Simulation summary

We ran HISS on a-SiO2/a-InGaZnO4 interface with a nearby oxygen vacancy (a-InGaZnO4 side, 1.3 Å from interface 1, local coordination 1 Ga + 2 In, Fermi level at the valence band maximum of a-InGaZnO4, O2 molecule reference) (remark: one site in one model; not converged with the cell's size; not checked against measurements) and found that its defect formation energy E_f for q = 0 is 4.05 eV.

When the SiCl2I–MoSi2(110) adsorption system (tetragonal substrate, molybdenum/silicon surface termination) is calculated with optB88-vdW//rev-vdW-DF2 (remark: the same calculation in rev-vdW-DF2 missed its lab check), the E_f (vs. HCl(g), SiH4(g), HI(g), H2(g)) is -4.49 eV.

We ran rev-vdW-DF2 on NH2 on N(CH3)2-precovered Mo(110) (4.5 N(CH3)2/nm²) (lateral cell area: 1.12 nm²) (remark: this method missed its lab check on clean surfaces; the layer rearranges into a higher form than its reference, and a lower one may exist) and found that its formation energy relative to NH3(g) and H2(g) is -0.84 eV and its change in adsorbate binding energy from the clean surface (positive = weakened, negative = strengthened) is 0.40 eV.

When an O vacancy holding one H in amorphous In-Zn oxide (In:Zn = 1:5) (mean over 7 sites with 4 Zn around the site, Fermi level at the conduction band minimum, against ½O2 and ½H2) is calculated with HSE06 hybrid DFT (remark: a learned potential made the glass; not checked against measurements; some of its traps are shallow in r2SCAN, and may ionise in a larger cell), the E^f (q = -1) is 4.73 eV.

When one added water molecule (whole or as two hydroxyls) in amorphous Ga-Zn oxide (Ga:Zn = 2:1) (at a site beside a void where it rests at charge 0 as two hydroxyls, with O bonded to Zn at 1.99 Å, Zn at 2.00 Å, Zn at 2.18 Å, and O bonded to Zn at 2.01 Å, Zn at 2.04 Å, Ga at 2.12 Å, Fermi level at the conduction band minimum, against water vapour) is calculated with DD-PBE0 (remark: a learned potential made the glass; not checked against measurements, and a related check on crystals missed; without dispersion; one site in one model), the E^f (q = 0) is -1.54 eV.

We ran r2SCAN meta-GGA on an O vacancy near the interface of amorphous HfO2 on amorphous InGaZn4O7 (4.3 Å into the amorphous HfO2 from interface 1, at a site bonded to 3 Hf, Fermi level at the VBM of amorphous InGaZn4O7, against O2 molecules) (remark: one site in one model; not converged with the cell's size; a lower structure may be missing; not checked against measurements) and found that its defect formation energy E_f for q = +2 is -0.18 eV.

When CH3CH(CH3)C(CH3)CH3/Ru(10-15) is calculated with rev-vdW-DF2 (remark: this method missed its lab check), the formation energy relative to CH4(g) and H2(g) is 2.62 eV.

We ran rev-vdW-DF2 on SiN(C(CH3)(NCH3))(CH3)(ads) on Ni2Si(100) with Ni surface termination (δ phase, axis convention b < a < c) (remark: this method missed its lab check; the surface itself rearranges) and found that its E_f (vs. CH4(g), NH3(g), SiH4(g), H2(g)) is 2.05 eV.

We ran rev-vdW-DF2 on Ta(CH3)3(ads) on Al3Ta(110) with Al termination (remark: this method missed its lab check) and found that its E_form (ref. Ta(s), CH4(g), H2(g)) is 2.07 eV.

When F interstitial in amorphous In-Ga-Zn-O (In:Ga:Zn = 2:1:3) (site of a twofold-coordinated fluoride anion at charge -1, F–Ga distances of 1.89 and 2.12 Å, Fermi energy at the conduction band edge, with respect to ½F2) is calculated with HSE06 hybrid DFT (remark: a learned potential made the glass; not checked against measurements; one site in one model), the E^f (q = -1) is -2.95 eV.

When CH2NHCHC adsorbed on Ni(111) is calculated with RPBE//rev-vdW-DF2 (remark: the same calculation in rev-vdW-DF2 missed its lab check), the formation energy E_f with respect to gaseous CH4, NH3 and H2 is 5.09 eV.

When cyclo-C(CHCH)CCHCHCH adsorbed on Ir(211) is calculated with rev-vdW-DF2 (remark: this method missed its lab check), the formation energy relative to CH4(g) and H2(g) is 5.85 eV.

We ran RPBE//rev-vdW-DF2 on atomic Rh adsorbed on Rh(211) (remark: the same calculation in rev-vdW-DF2 missed its lab check) and found that its formation energy against Rh(s) is 0.34 eV.

When one added water molecule (whole or as two hydroxyls) in amorphous Ga-Zn oxide (Ga:Zn = 5:1) (at a site beside a void where it rests at charge 0 as two hydroxyls, with O bonded to Ga at 1.97 Å, Ga at 2.08 Å, Ga at 2.11 Å, and O bonded to Ga at 1.86 Å, Ga at 2.15 Å, Fermi level at the conduction band minimum, against water vapour) is calculated with r2SCAN meta-GGA (remark: a learned potential made the glass; not checked against measurements, and a related check on crystals missed; without dispersion; one site in one model), the E^f (q = 0) is -0.53 eV.

We ran rev-vdW-DF2 on Ni(CH2CHCH2)Cp adsorbed on Ni/Si-terminated NiSi(010) (axes b < a < c) (remark: this method missed its lab check) and found that its formation energy (against Ni(CH2CHCH2)Cp(g)) is -2.14 eV and its E_form (ref. Ni(s), CH4(g), H2(g)) is 7.66 eV.

When Al(Me-amd)I adsorbed on Al-terminated θ-CuAl2(001) (Me-amd: N,N'-dimethylacetamidinate) is calculated with optB88-vdW//rev-vdW-DF2 (remark: the same calculation in rev-vdW-DF2 missed its lab check), the formation energy with Al(s), CH4(g), NH3(g), HI(g) and H2(g) as reference species is 0.29 eV.

When adsorbed cyclo[CH(SiCl)CHCHCHCH] on the Si-terminated CoSi2(111) surface is calculated with r2SCAN+rVV10//rev-vdW-DF2 (remark: the same calculation in rev-vdW-DF2 missed its lab check), the E_f (vs. HCl(g), SiH4(g), CH4(g), H2(g)) is 4.43 eV.

We ran rev-vdW-DF2 on Al(N(CH3)2)2/IrAl(110) (Al/Ir-terminated) (remark: this method missed its lab check) and found that its formation energy relative to Al(s), CH4(g), NH3(g) and H2(g) is 0.46 eV.

We ran HSE06 (relaxed in HSE06) on one H trapped in an O vacancy in amorphous Ga2O3 (averaged over sites, EF = CBM, ½O2 and ½H2 references) (remark: a learned potential made the glass; not checked against measurements) and found that its E^f (q = +1) is 4.28 eV and its E^f (q = -1) is 4.30 eV.

We ran HSE06 hybrid DFT on low-density amorphous InGaZnO4 (5.24 g/cm³) with one O atom replaced by F (O site with Zn–O = 2.00 Å and In–O = 2.04, 2.05 Å before defect formation, EF = E_CBM, chemical potentials from ½F2 and ½O2) (remark: a learned potential made the glass; not checked against measurements; one site in one model) and found that its E^f (q = +1) is -1.07 eV and its E^f (q = -1) is -0.08 eV.

When molecular N2 at an interstitial site in a-In-Zn-O (In:Zn atomic ratio 1:2) (for EF at the CB minimum and a reservoir of N2 gas, at the edge of a void where it settles at charge 0 as undissociated N2, one N having zero metal coordination and its partner attached to Zn at 2.29 Å) is calculated with HSE06 hybrid DFT (remark: a learned potential made the glass; not checked against measurements; without dispersion; one site in one model), the E^f (q = 0) is 2.71 eV.

When N on O's site in amorphous In-Zn oxide (In:Zn = 2:1) (at an O site originally bonded to Zn at 2.09 Å, In at 2.15 Å, In at 2.17 Å, In at 2.21 Å, Fermi level at the conduction band minimum, against ½N2 and ½O2) is calculated with DD-PBE0 (remark: a learned potential made the glass; not checked against measurements, and a related check on crystals missed; a single hole may be bound too weakly; one site in one model), the E^f (q = 0) is 4.68 eV.

When RuH(ads) on RuAl(100) with Al termination is calculated with r2SCAN+rVV10//rev-vdW-DF2 (remark: the same calculation in rev-vdW-DF2 missed its lab check), the E_form (ref. Ru(s), H2(g)) is 1.24 eV.

We ran r2SCAN+rVV10//rev-vdW-DF2 on a cyclo[CH(SiCl)CHCHCHCH] ring adsorbed on the Si-terminated TiSi2(111) surface (C54 structure) (remark: the same calculation in rev-vdW-DF2 missed its lab check; some starts fell apart, so it may be short-lived) and found that its E_f (vs. HCl(g), SiH4(g), CH4(g), H2(g)) is 5.17 eV.

When CH3CC adsorbed on Cu(111) is calculated with RPBE//rev-vdW-DF2 (remark: the same calculation in rev-vdW-DF2 missed its lab check), the formation energy relative to CH4(g) and H2(g) is 4.96 eV.

We ran rev-vdW-DF2 on SiClI adsorbed on Si-terminated HfSi(210) (axes b < c < a) (remark: this method missed its lab check) and found that its E_f (vs. HCl(g), SiH4(g), HI(g), H2(g)) is -3.08 eV.

We ran HISS on oxygen interstitial defect in a-In-Ga-O, In/Ga = 1/1 (at a site where it rests at charge 0 as a peroxide ion, with O bonded to In at 2.19 Å, In at 2.24 Å, Ga at 2.33 Å, and O bonded to Ga at 1.87 Å, In at 2.36 Å, Fermi level at the conduction band minimum, against ½O2) (remark: a learned potential made the glass; not checked against measurements, and a related check on crystals missed; a single hole may be bound too weakly; one site in one model) and found that its E^f (q = -1) is -0.04 eV.

When SiFCH3 adsorbed on Si-terminated MnP-type RhSi(011) (axes b < a < c) is calculated with r2SCAN+rVV10//rev-vdW-DF2 (remark: the same calculation in rev-vdW-DF2 missed its lab check), the E_f (vs. CH4(g), SiH4(g), HF(g), H2(g)) is -2.27 eV.

We ran optB88-vdW//rev-vdW-DF2 on TaI(ads) on TaSi2(10-12) with Si termination (remark: the same calculation in rev-vdW-DF2 missed its lab check) and found that its E_form (ref. Ta(s), HI(g), H2(g)) is -1.74 eV.

When interstitial O in amorphous In-Ga-Zn oxide (In:Ga:Zn = 2:3:1) (at a site where it rests at charge 0 as a peroxide ion, with O bonded to Ga at 1.94 Å, In at 2.12 Å, and O bonded to Ga at 2.00 Å, In at 2.61 Å, Fermi level at the conduction band minimum, against ½O2) is calculated with HSE06 (relaxed in HSE06) (remark: a learned potential made the glass; not checked against measurements, and a related check on crystals missed; one site in one model; includes a lasting rearrangement of the glass), the E^f (q = -1) is -0.14 eV and the E^f (q = -2) is -1.87 eV.

When F interstitial in amorphous In-Ga-Zn-O (In:Ga:Zn = 5:1:3) (fluoride site at q = -1, bond lengths F–Zn 2.02 Å, F–In 2.33 and 2.38 Å, Fermi level at the CBM, relative to ½F2) is calculated with r2SCAN meta-GGA (remark: a learned potential made the glass; not checked against measurements; one site in one model), the E^f (q = -1) is -2.93 eV.

We ran HSE06 hybrid DFT on N-doped amorphous In-Ga-O (one N_O, In:Ga = 3:1) (O site, originally CN = 3 with r(O–Ga) = 1.84, 1.88 Å and r(O–In) = 2.18 Å, EC − EF = 0, w.r.t. ½N2 and ½O2) (remark: a learned potential made the glass; not checked against measurements, and a related check on crystals missed; a single hole may be bound too weakly; one site in one model) and found that its E^f (q = 0) is 4.78 eV.